formula  space group  method  remark  heat of formation [eV per atom]
Ca3GeN3  R-3  r2SCAN+SOC  -  -0.99
tetragonal Cd2YSi2  No. 139  r²SCAN  -  -0.20
monoclinic Ag2CdSnS2Se2  No. 5  r2SCAN+D3(BJ)  -  -0.44
Nb4C3N  Fmm2  r²SCAN  -  -0.54
CaCu2SiS2Se2  Fmm2  PBEsol  doubtful: it relaxed to a cell whose proportions differ from the given one's by over 8%  -0.79
Mg2Sc2Rh3  R-3m  r²SCAN  -  -0.71
monoclinic Cd2Si2PSb3  No. 5  SG4  -  0.07
Rb3ClI2  P-3m1  AM05  -  -1.66
rhombohedral ZnHg3S4  No. 160  r²SCAN  -  -0.39
monoclinic Mg2CoZnCu2  No. 12  PET-OMat-S (machine-learned potential)  -  -0.10
tetragonal MgTaN2  No. 141  r²SCAN  -  -1.29
Ta5W  Cmmm  HSE06  doubtful: it includes the strain energy of another functional's geometry  -0.04
rhombohedral Ag4LiI5  No. 166  PBEsol  -  -0.51
trigonal KNaZn2As2  No. 164  PET-OMat-S (machine-learned potential)  -  -0.44
orthorhombic Au2InGaO4  No. 58  r²SCAN  -  -1.23
tetragonal ScPd2Zn  No. 123  LDA  -  -0.77